Computed values

compound & case & functional & remark & net Bader charge of the indium atom in the ground state [e] & Bader charge on core-ionised In, counting the hole's positive charge [e] \\
\hline
In$_2$O$_3$(111) (bixbyite, hydroxylated, bridging OH: 3.4 nm⁻²) & surface In atom (bonded to 5 O, and to N of the adsorbate; 1.6 Å below the adsorbate-free surface's top heavy atom) beside the adsorbed product of the step O-H* + ZrCp(NMe2)3 → O-Zr(C5H5)(NMe2)2* + HNMe2, adsorbed at an areal density of 0.56/nm² & r2SCAN on r2SCAN+rVV10 geometries & the product may have lower forms & 1.88 & 2.28 \\